First-principles data

With Boltzmann equation in r²SCAN, we obtain for hexagonal NiSe [P63/mmc] (remark: without scattering by spins) a ratio of largest to smallest principal lattice thermal conductivity at 300 K from the phonon Boltzmann equation at the r²SCAN level of 1.03, a lattice thermal conductivity along the least conductive direction at 300 K (BTE, r2SCAN) of 5.38 W/m·K and an orientationally averaged κ_lat at 300 K from r2SCAN of 5.5 W/m·K. With Boltzmann equation in r²SCAN+rVV10, we obtain for Cd3Se2S [Cc] a ratio of largest to smallest principal lattice thermal conductivity at 300 K from the phonon Boltzmann equation at the r²SCAN level of 1.20, a lattice thermal conductivity along the least conductive direction at 300 K (BTE, r2SCAN) of 4.40 W/m·K, a mean fractional phonon linewidth at T = 300 K from r²SCAN Boltzmann transport calculations of 2.29 % and an average lattice thermal conductivity at 300 K from the Boltzmann transport equation with r2SCAN of 4.91 W/m·K. Calculations on CoZnS2 [P-4m2, no. 115] with Boltzmann equation in r²SCAN (remark: without scattering by spins) yield a ratio of largest to smallest principal lattice thermal conductivity at 300 K from the phonon Boltzmann equation at the r²SCAN level of 1.16, a lattice thermal conductivity along the least conductive direction at 300 K (BTE, r2SCAN) of 31.42 W/m·K and an orientationally averaged κ_lat at 300 K from r2SCAN of 34.8 W/m·K. Calculations on YAl7N8 [Cm] with Boltzmann equation in r²SCAN yield a ratio of largest to smallest principal lattice thermal conductivity at 300 K from the phonon Boltzmann equation at the r²SCAN level of 1.10, a lattice thermal conductivity along the least conductive direction at 300 K (r2SCAN) of 39.1 W/m·K, a mean fractional phonon linewidth at T = 300 K from r²SCAN Boltzmann transport calculations of 0.40 % and an average lattice thermal conductivity at 300 K from the Boltzmann transport equation with r2SCAN of 41.01 W/m·K. With Boltzmann equation in r²SCAN, we obtain for AlPtTa [P63/mmc, no. 194] (remark: without scattering by electrons; metallic, and in good metals electrons carry most of the heat; the lattice part leaves out scattering by electrons, so may be too high) a ratio of largest to smallest principal lattice thermal conductivity at 300 K from the phonon Boltzmann equation at the r²SCAN level of 1.15, a lattice thermal conductivity along the least conductive direction at 300 K (BTE, r2SCAN) of 9.24 W/m·K and an orientationally averaged κ_lat at 300 K from r2SCAN of 9.7 W/m·K. Calculations on monoclinic Gd2O3 [C2/m, no. 12] with Boltzmann equation in r²SCAN (remark: without scattering by spins) yield a ratio of largest to smallest principal lattice thermal conductivity at 300 K from the phonon Boltzmann equation at the r²SCAN level of 1.32, a lattice thermal conductivity along the least conductive direction at 300 K (BTE, r2SCAN) of 2.43 W/m·K and an orientationally averaged κ_lat at 300 K from r2SCAN of 2.9 W/m·K. Experimentally, Gd2O3 (Ia-3) has a thermal conductivity of 0.1 W/(cm K). With Boltzmann equation in r²SCAN+rVV10, we obtain for Zn3GeP2Se2 [Pm, no. 6] (remark: without scattering by electrons) a ratio of largest to smallest principal lattice thermal conductivity at 300 K from the phonon Boltzmann equation at the r²SCAN level of 1.30, a lattice thermal conductivity along the least conductive direction at 300 K (BTE, r2SCAN) of 11.89 W/m·K and an average κ_lat (r2SCAN+vdW, 300 K) of 13.6 W/m·K. Calculations on VCuF6 [P-1, no. 2] with Boltzmann equation in r²SCAN (remark: without scattering by spins) yield a ratio of largest to smallest principal lattice thermal conductivity at 300 K from the phonon Boltzmann equation at the r²SCAN level of 2.98, a lattice thermal conductivity along the least conductive direction at 300 K (BTE, r2SCAN) of 2.04 W/m·K and an orientationally averaged κ_lat at 300 K from r2SCAN of 4.08 W/m·K.